Computed values

CaF2 in Fm-3m, O on F's site next to interstitial H, charge 0 / DFT-r2SCAN (remark: such values missed their lab check, which had only other elements) / initial-state shift in F 1s core-electron binding energy (ΔCEBE) from its perfect-crystal value, for a single atom 4.6 Å from the defect center: 0.07 eV